[r2SCAN ΔSCF on r2SCAN+rVV10 geometries] hydroxylated monoclinic HfO2(-111), with 2.3 terminal OH, 2.3 bridging OH and 2.3 H2O per nm², surface O atom (bonded to H and Hf, and to Zr of the adsorbate; accepting an H bond from O, donating an H bond to O; 0.2 Å below the adsorbate-free surface's top heavy atom) beside reacted Zr(NMe2)4 (turned into C8H26N4Zr (with H2 from the slab, on O)), coverage 0.76 per nm² (remark: its lab check passed, but had no case like this; other products may be lower): O 1s BE (vs. E_vac of the adsorbate-free surface, one-point calibration to experiment) = 536.34 eV, O 1s relative binding energy (substrate line set to zero) = 1.61 eV, O 1s BE shift from the substrate line (initial-state part only) = 1.21 eV, final-state term of ΔEB(O 1s) relative to the substrate peak = 0.40 eV
[r2SCAN ΔSCF on r2SCAN+rVV10 geometries] α-cristobalite SiO2(101) surface with 4.9 NH2 groups per nm², O atom (in C4H10AlO; bonded to C and Al; accepting an H bond from N) of the adsorbed product of the step N-H* + AlMe2(OiPr) → N-AlMe(OiPr)* + CH4, adsorption density 0.61 nm⁻² (remark: its lab check passed, but had no case like this; one of several forms of this termination; the surface is metastable, as it has a lower form; the product may have lower forms): O 1s BE (vs. E_vac of the adsorbate-free surface, one-point calibration to experiment) = 535.05 eV, O 1s relative binding energy (substrate line set to zero) = -1.30 eV, O 1s BE shift from the substrate line (initial-state part only) = -1.10 eV, final-state term of ΔEB(O 1s) relative to the substrate peak = -0.20 eV
[PBEsol ΔSCF on r2SCAN+rVV10 geometries] clean anatase TiO2(101) surface, O atom (bonded to C, and to Ti of the surface; one of 2 alike) of intact adsorbed W(CO)6, adsorption density 0.86 nm⁻² (remark: its lab check passed, but had no case like this): O 1s BE (vs. E_vac of the adsorbate-free surface, one-point calibration to experiment) = 539.34 eV, O 1s relative binding energy (substrate line set to zero) = 3.67 eV